First-principles data

## α-Al2O3 (R-3c), Ge on Al's site, net spin 0 μB at charge +1 and 1 μB at charge 0
HSE06 results
remark: one charge is never the lowest (negative U)
mass-weighted displacement ΔQ between charge states +1 and 0: 1.89 amu^½ Å
largest shift in atomic position between the relaxed +1 and 0 charge states: 0.18 angstrom

## W vacancy on Si-terminated C11b WSi2(112), surface atoms displaced to the lowest-energy structure found in the as-cut cell
PBEsol + transition-state theory with r²SCAN vibrations results
remark: the same calculation in r2SCAN missed its lab check on pure metals' adatoms; its lowest form is Si vacancy plus W vacancy plus Si adatom; a lower path may exist; may depend on the cell's size; this form of the face wouldn't be stable in equilibrium; an unusually large prefactor, for which the harmonic approximation is untested
log10 D_defect (cm²/s) at 300 °C, ⊥ [11-1]: -37.6